Computed values

Within DFT (r2SCAN), CuMn (P4/mmm, tetragonal) is found to have a net magnetic moment of 0.0 μB per atom.

CrMg5As4 (R3m, rhombohedral) was studied in r²SCAN+rVV10, where its volume equals 20 Å³ per atom.